First-principles data

Formula	Space group	Functional	Result
TaNbN	No. 164	MACE-MPA-0 (machine-learned potential)	GH 72.26 GPa; E_Hill 199.6 GPa; elastic stiffness constant C11 397.8 GPa; elastic stiffness constant C12 172.4 GPa; elastic stiffness constant C13 226.6 GPa; elastic stiffness constant C33 520.5 GPa
KBiSSe	R3m	PBEsol	GH 22.35 GPa; E_Hill 56.16 GPa; elastic stiffness constant C11 74.10 GPa; elastic stiffness constant C12 20.99 GPa; elastic stiffness constant C13 24.48 GPa
Fe8InGaAl6	Fmmm	PET-OMat-S (machine-learned potential)	GH 71.61 GPa; E_Hill 185.7 GPa; highest Γ-point phonon frequency of the simulation cell 363.3 cm⁻¹; E_mix (ref. Fe4GaAl3 and Fe4InAl3, both Pmmm) 6.086 meV atom⁻¹; Poisson's ratio νH in the Hill approximation 0.297; longitudinal acoustic velocity (polycrystalline average) 6.114 km s⁻¹
Ba2TiSnO6	No. 225	optB88-vdW	GH 99.21 GPa; E_Hill 243.0 GPa; E_mix (ref. BaTiO3 and BaSnO3, both P4mm) -4.671 meV atom⁻¹; Poisson's ratio νH in the Hill approximation 0.225; longitudinal acoustic velocity (polycrystalline average) 6.611 km s⁻¹; speed of sound (shear waves, polycrystal) 3.939 km s⁻¹
MgPb2SnSe4	No. 12	PBEsol	GH 28.40 GPa; E_Hill 72.76 GPa; Poisson's ratio νH in the Hill approximation 0.281; longitudinal acoustic velocity (polycrystalline average) 3.653 km s⁻¹; speed of sound (shear waves, polycrystal) 2.016 km s⁻¹
BaNi2Si	No. 194	SevenNet-l3i5 (machine-learned potential)	GH 26.58 GPa; E_Hill 71.13 GPa; elastic stiffness constant C11 145.6 GPa; elastic stiffness constant C12 55.28 GPa; elastic stiffness constant C13 39.87 GPa; elastic stiffness constant C33 108.2 GPa
Ni6Co2CuIn6	No. 148	PET-OMat-S (machine-learned potential)	GH 31.63 GPa; E_Hill 86.37 GPa; highest Γ-point phonon frequency of the simulation cell 235.4 cm⁻¹; E_mix (ref. Ni2CuIn2 and Ni2CoIn2, both P-3m1) -1.901 meV atom⁻¹; Poisson's ratio νH in the Hill approximation 0.365; longitudinal acoustic velocity (polycrystalline average) 4.213 km s⁻¹
IrZnGa	No. 189	PET-OMAD-S (machine-learned potential)	GH 42.15 GPa; E_Hill 116.6 GPa; elastic stiffness constant C11 239.3 GPa; elastic stiffness constant C12 172.5 GPa; elastic stiffness constant C13 129.1 GPa; elastic stiffness constant C33 188.7 GPa
YSc4Hf	No. 38	SevenNet-l3i5 (machine-learned potential)	GH 26.77 GPa; E_Hill 69.44 GPa; Poisson's ratio νH in the Hill approximation 0.297; longitudinal acoustic velocity (polycrystalline average) 4.350 km s⁻¹; speed of sound (shear waves, polycrystal) 2.338 km s⁻¹; Debye temperature from elastic constants 264.9 K
Rh4CuNiAl6	No. 12	PBEsol	GH 70.90 GPa; E_Hill 188.9 GPa; highest Γ-point phonon frequency of the simulation cell 367.4 cm⁻¹; E_mix (ref. Rh2CuAl3 and Rh2NiAl3, both Cmmm) 1.855 meV atom⁻¹; Poisson's ratio νH in the Hill approximation 0.332; longitudinal acoustic velocity (polycrystalline average) 6.160 km s⁻¹
TiNb2Ga4	No. 139	MACE-MPA-0 (machine-learned potential)	GH 34.62 GPa; E_Hill 95.29 GPa; elastic stiffness constant C11 198.6 GPa; elastic stiffness constant C12 122.3 GPa; elastic stiffness constant C13 81.10 GPa; elastic stiffness constant C33 195.2 GPa
CaPt3Si	I4mm	SevenNet-l3i5 (machine-learned potential)	GH 38.08 GPa; E_Hill 104.5 GPa; elastic stiffness constant C11 168.0 GPa; elastic stiffness constant C12 125.6 GPa; elastic stiffness constant C13 109.4 GPa; elastic stiffness constant C33 198.3 GPa